Calculated properties

Compound  System  Theory  Bond length from Ta to the ligand's carbonyl O [Å]  Shortest bond distance r(Ta–OH) [angstrom]  Longest Ta–O(hydroxo) distance [angstrom]
[Ta(C5HF6O2)(OH)4] (solvent: water)  distorted octahedral, singlet, ligand bound by 2 carbonyl O; ligand, in any protonation state: hexafluoroacetylacetonate  B3LYP-D4/C-PCM with no outer waters  2.207  1.918  1.927